Computed values

* pristine Cu(100), ordered monolayer of the phosphonic acid C10H6F17O3P (R-PO(OH)2 → RPO3* + H2, R = 1H,1H,2H,2H-perfluorodecyl): BEEF-vdW on rev-vdW-DF2 geometries (remark: this kind of calculation missed its lab check) packing density with the lowest energy per molecule (out of 2.25, 2.63 and 3.16) 2.63 molecules/nm²